{"formula": "rhombohedral MgCdSn2O6", "sg": "R3", "xc": "MACE-MPA-0 (machine-learned potential)", "remark": "without LO-TO splitting", "highest zone-center phonon frequency [cm⁻¹]": 601}
{"formula": "cubic Li2AuSn", "sg": "F-43m", "xc": "PBEsol", "remark": "without LO-TO splitting", "highest zone-center phonon frequency [cm⁻¹]": 345}